{"formula": "transition state for conversion of BHCl2 and H2 into BH2Cl and HCl by homogeneous vapor-phase protonolysis", "case": "on the singlet potential energy surface", "xc": "ωB97X-D3(BJ)", "distance between the B and Cl atoms of the bond being broken [angstrom]": 2.10, "breaking-bond B-Cl MBO": 0.66, "H···H distance (breaking bond) [angstrom]": 1.11, "Mayer bond order of the scissile H–H bond": 0.29, "B···H separation in the nascent bond [angstrom]": 1.28, "Mayer bond order (MBO) of the B–H bond being formed": 0.63}
{"formula": "reactant complex of the gas-phase ligand exchange TiHCpCl2 + BH3 → TiH2CpCl + BH2Cl", "case": "multiplicity: singlet", "xc": "ωB97X-D3(BJ)", "r(B–Cl) for the bond made in the reaction [angstrom]": 3.42, "Mayer bond order of the new B–Cl bond made by the reaction": 0.02}